1. a-In-Ga-O (cation ratio In:Ga = 1:1), In atom (bonded to 6 O; 3.71 Å from the defect) at interstitial H (charge -1; as H on metal; nearest metals Ga at 1.6 Å, In at 2.0 Å, Ga at 2.7 Å, In at 2.7 Å and Ga at 3.3 Å): HSE06 on r²SCAN geometries (remark: such values missed their lab check, which had only other elements; a learned potential made the glass; usually not the lowest form at this charge) quadrupole coupling C_Q of ¹¹⁵In -449 MHz
2. gallium phosphide, silicon on the gallium site paired with silicon on the gallium site (SiGa–SiGa), ground-state configuration in each charge state: r2SCAN (remark: the pair may not be bound; not checked against measurements) transition level above valence band (+2/+1) 1.36 eV, pressure coefficient of the transition level's height above the valence band (+2/+1) -7 meV/GPa, pressure coefficient of the transition level's depth below the conduction band (+2/+1) -12 meV/GPa
3. the gas-phase abstraction ScCl3 + GeH3 → ScCl2 + GeH3Cl: transition-state theory with Eckart tunneling on PW6B95-D3(BJ)//ωB97X-D3(BJ) (remark: not checked against measurements; in ωB97M-V at 300 °C it's limited by the products' separation, so only an upper bound; overstated, as the saddle lies below the reactants) log10 of the rate constant in cm³ molecule⁻¹ s⁻¹ (100 °C, high-pressure limit) -22.2, log10 of the rate constant in cm³ molecule⁻¹ s⁻¹ (200 °C, high-pressure limit) -19.5, log10 of the rate constant in cm³ molecule⁻¹ s⁻¹ (300 °C, high-pressure limit) -17.8, log10 of the rate constant in cm³ molecule⁻¹ s⁻¹ (400 °C, high-pressure limit) -16.6
4. a-Ga-Zn-O (cation ratio Ga:Zn = 5:1), O atom (of a hydroxyl; neighbours Ga at 1.85 Å (which has 4 O), Zn at 2.01 Å (5 O); H at 0.966 Å; 0.97 Å from the defect) at interstitial H (charge +1; as a hydroxyl; nearest metals Ga at 2.5 Å, Zn at 2.6 Å, Ga at 2.8 Å, Ga at 3.4 Å and Zn at 3.5 Å), broadened by 1 eV, energy scale aligned to the experimental peak of ZnO: r²SCAN with half a core hole (remark: such values missed their lab check; a learned potential made the glass; includes a lasting rearrangement of the glass) onset of the O K-edge absorption (where the cross-section reaches 0.25 Mb) 534.09 eV, centroid of the O K-edge absorption (over 528 to 548 eV) 540.53 eV, peak energy of the O K-edge absorption (1st of 4 peaks) 538.4 eV, peak energy of the O K-edge absorption (2nd of 4 peaks) 540.2 eV, peak energy of the O K-edge absorption (3rd of 4 peaks) 542.5 eV, peak energy of the O K-edge absorption (4th of 4 peaks) 546.9 eV
5. a-In-Zn-O (cation ratio In:Zn = 2:1), O atom (bonded to 3 In and 1 Zn at 1.93 to 2.31 Å), non-defective cell, melt-quench realization 8: LAK on r²SCAN geometries (remark: such values missed their lab check; a learned potential made the glass) quadrupole coupling C_Q of ¹⁷O -1.44 MHz
6. monoclinic zirconia (P21/c, #14), aluminum on the zirconium site paired with nitrogen on the oxygen site (AlZr–NO), charge +3, at a 3-fold site of O, C1 symmetry, atom: the defect's Al, with 4 O and 1 N as neighbours: r2SCAN on-site force constant (stiffest axis, with all other atoms held) 29.0 eV/Å², on-site force constant (middle axis, with all other atoms held) 20.8 eV/Å², on-site force constant (softest axis, with all other atoms held) 15.9 eV/Å²
7. amorphous In-Ga-Zn-O (In:Ga:Zn = 3:1:1), In atom (bonded to 5 O; 3.78 Å from the defect) at interstitial H (charge +1; as a hydroxyl; nearest metals Ga at 2.4 Å, In at 2.6 Å, In at 2.7 Å, Zn at 2.8 Å and In at 3.0 Å): LAK on r²SCAN geometries (remark: such values missed their lab check, which had only other elements; a learned potential made the glass) quadrupole coupling C_Q of ¹¹⁵In -318 MHz
8. ordered AlSb0.75As0.25 (P-43m, #215), ruthenium on the aluminum site (RuAl), alloy with ordered site occupancies: DD-RSH-CAM distance from the Ru atom to its nearest neighbour, As (charge +1) 2.40 Å, displacement of the Ru atom from the lattice site (charge +1) 0.09 Å, distance from the Ru atom to its nearest neighbour, As (charge 0) 2.46 Å, displacement of the Ru atom from the lattice site (charge 0) 0.15 Å, distance from the Ru atom to its nearest neighbour, As (charge -1) 2.49 Å, displacement of the Ru atom from the lattice site (charge -1) 0.09 Å
9. C-doped GaAlAs2 (P-4m2, 1.4×10²¹ cm⁻³, 12.5% of Ga sites substituted), ordered alloy, neutral dopants in a periodic supercell, undoped r2SCAN lattice parameters, without SOC: r2SCAN (remark: not checked against measurements; its carriers are neither clearly free nor bound) energy of the conduction valley at Γ relative to the band edge (undoped host) 0.074 eV, energy of the conduction valley at 0.94 of the way from Γ to M relative to the band edge (undoped host) 0.303 eV
10. pristine anatase TiO2(101), Si atom (in Cl3Si; bonded to 3 Cl, and to O of the surface) of reacted SiCl4 (split into Cl3Si (on O and Ti) and Cl (on Ti)), coverage 0.86 × 10¹⁴ cm⁻²: HSE06 ΔSCF on r²SCAN+rVV10 geometries (remark: its lab check passed, but had no case like this; other products may be lower) core-level Si 2p3/2 binding energy (from the vacuum level of the adsorbate-free surface, calibrated to one measured line) 108.98 eV
11. GeSe in non-crystalline form, reaction Ge-Se + H2 → Ge-H + H-Se of one molecule with one Ge-Se bond, a 2.4 Å bond chosen as representative, in a 96° Ge–Se–Ge bridge, with 2 Se and 2 Ge on the attacked Ge and 2 Ge on the leaving Se: r²SCAN on r²SCAN+rVV10 geometries (remark: barely checked against measurements; a learned potential made the glass; probably about 0.2 eV too low, to judge by coupled cluster on molecules) transition-state energy (relative to the free gas and the empty glass) 2.21 eV, activation barrier (from the molecule's lowest state beside the bond) 2.05 eV
12. gallium arsenide, platinum on the gallium site (PtGa), ground-state configuration in each charge state: DD-r²SCAN (remark: the spin is unsure) relaxation volume (charge +1, Fermi level at the valence band top) -0.4 Å³, relaxation volume (charge +1, Fermi level at the conduction band bottom) 17.7 Å³, slope of the formation energy with tensile biaxial strain in the (001) plane (charge +1, Fermi level at the valence band top, minimum over orientations) -59 meV/%, slope of the formation energy with tensile biaxial strain in the (001) plane (charge +1, Fermi level at the valence band top, maximum over orientations) 125 meV/%, slope of the formation energy with tensile strain under uniaxial stress along [110] (charge +1, Fermi level at the valence band top, minimum over orientations) -29 meV/%, slope of the formation energy with tensile strain under uniaxial stress along [110] (charge +1, Fermi level at the valence band top, maximum over orientations) 61 meV/%
13. 4H-silicon carbide, silicon antisite on the carbon site paired with a missing carbon atom (SiC–VC), on a hexagonal C lattice site and a quasi-cubic C lattice site, respectively, total spin moment 0 μB in the 0 charge state and 1 μB in the -1 charge state: r2SCAN mass-weighted displacement ΔQ between the charge states (0/-1) 1.56 amu^½ Å, largest displacement of an atom between the charge states (0/-1) 0.13 Å
14. MgCl2(10-14), ligand transfer Cl* + CF3COOH → CF3COO* + HCl, which hands CF3COO to a top Mg atom (originally bonded to 5 Cl), 1.56 nm² cell: HSE06-D3(BJ)//r²SCAN+rVV10 (remark: not checked against measurements) adsorption energy before reaction (negative if bound) -0.98 eV, reaction energy (from the separated reactants to the separated products) -0.04 eV, reaction energy (from the separated reactants to the adsorbed products, before desorption) -0.36 eV, desorption energy of the gaseous product 0.33 eV, reaction energy (from the separated reactants to the separated products, in the surface's lowest form found) -0.01 eV
15. free-standing (001) slab of polar orthorhombic (Pca21) ZrO2 with 6 cation layers, polar c axis, 1×2 cell, 2 OH⁻ on the P+ face and 2 H⁺ on the P− face, 2 Y_Zr + 1 V_O per 53 Å² cell, Y in the outermost cation layer of the P− face: LDA on r²SCAN+rVV10 geometries (remark: the same calculation in r2SCAN+rVV10 missed its lab check; includes a lasting rearrangement of the host; the doped film is only metastable with the dopants in the middle; includes a rearrangement of a face with the dopants in the middle) segregation energy from the film's middle (negative if favorable) -0.273 eV per Y
16. one argon atom on suspended monolayer 1H-WSe2 with a single top-side selenium vacancy, at the bottom of its well within the hole: r²SCAN+rVV10 (remark: new bonds form within the sheet; an electronic state is unsure) widening of the opening (mean in-plane move of the nearest W atoms away from the guest) 0.28 Å, largest displacement of an atom of the sheet 2.08 Å, net spin moment 0.00 μB
17. hydroxylated MgO(111), with 13.1 bridging OH per nm², after adsorbing 6.6 HCl per nm², 0.92 nm² cell: r²SCAN+rVV10 (remark: a rebuilt layer, which a real surface needn't reach) mean Bader charge before the modification (lifted surface O bonded to 1 H of the added atoms) -1.43 e, mean Bader charge after the modification (lifted surface O bonded to 1 H of the added atoms) -1.30 e, mean length of the intact back bonds to Mg before the modification (lifted surface O bonded to 1 H of the added atoms) 2.015 Å, mean length of the intact back bonds to Mg after the modification (lifted surface O bonded to 1 H of the added atoms) 2.001 Å
18. chromium at the Σ7 (321)[-111] symmetric tilt grain boundary in body-centered cubic molybdenum, optimal segregation site, A = 0.93 nm² per solute atom: r2SCAN shortest Cr-Mo distance from the solute 2.43 Å, Bader charge of the Cr solute 0.12 e, Hirshfeld magnetic moment of the Cr solute 0.36 μB, Voronoi volume of the Cr solute 14.3 Å³
19. atomic H on the Si-terminated C49-TiSi2(021) surface, axes a < c < b, the most weakly bound atom of an adsorbed layer of 9.8 H atoms/nm² (8 per cell), with the others left on the surface, most stable site: rev-vdW-DF2 (remark: the real surface would probably be partly covered by its own adatoms) vibrational frequency of H in the fixed host (lowest of three modes) 600 cm⁻¹, vibrational frequency of H in the fixed host (middle of three modes) 1014 cm⁻¹, vibrational frequency of H in the fixed host (highest of three modes) 1395 cm⁻¹
20. nickel, magnesium–vacancy pair (MgNi–VNi), at the lowest point of the migration energy curve: RPBE local moment on the solute -0.1 μB, change in the total moment from the defect -2.4 μB
21. the gas-phase protolysis B(CH3)(NH2)2 + NH3 → B(NH2)3 + CH4: transition-state theory with Eckart tunneling on CCSD(T)//ωB97X-D3(BJ) (remark: the same calculation in ωB97M-V missed its lab check on rates) log10 of the rate constant in cm³ molecule⁻¹ s⁻¹ (100 °C, high-pressure limit) -42.0, log10 of the rate constant in cm³ molecule⁻¹ s⁻¹ (200 °C, high-pressure limit) -36.1, log10 of the rate constant in cm³ molecule⁻¹ s⁻¹ (300 °C, high-pressure limit) -32.1, log10 of the rate constant in cm³ molecule⁻¹ s⁻¹ (400 °C, high-pressure limit) -29.2
22. heavily doped BP (F-43m) with 1.56% substitution of P by Te ([Te] = 6.7×10²⁰ cm⁻³), periodic dopants in charge state q = 0, undoped lattice parameters from r2SCAN, w/o SOC: TASK on r²SCAN geometries (remark: the same calculation in HSE06 missed its lab check) Fermi level above the valence band edge 1.640 eV, optical effective mass of the electrons 0.353 m_e, unscreened plasma energy 1.62 eV
23. amorphous Co35Ti65, melt-quenched, begun with parallel moments: PBEsol (remark: a learned potential made the glass) density of states at the Fermi level 1.1 states/(eV atom)
24. bilayer of GaSe-type Ga2SSe (Se-Ga-Ga-S from the bottom) on HfS2 in AbC CbbC stacking, stacking sequence read from the bottom up, capital letters denote anions, lattice-matched by strain: HSE06-D3(BJ) on r²SCAN+rVV10 geometries (remark: not checked against measurements; sensitive to the layer spacing, which this method didn't relax) energy relative to AbC AccA stacking 102.85 meV per unit cell